Calculated properties

When CaAl2Si6O16 (P1) is calculated with r²SCAN, of the electrons alone, at long wavelengths, the double refraction is 0.012 and the refractive index n is 1.547. We ran r²SCANh, of the electrons alone, at long wavelengths on Ruddlesden–Popper Ba3Zr2O7 and found that its double refraction is 0.016 and its refractive index n is 2.016. We ran r²SCANh, of the electrons alone, at long wavelengths on CsK(ClO4)2 (P21/m) and found that its double refraction is 0.015 and its refractive index n is 1.464. When Bi2(SO4)3 (C2/c) is calculated with HSE06, of the electrons alone, at long wavelengths, the double refraction is 0.069 and the refractive index n is 1.715.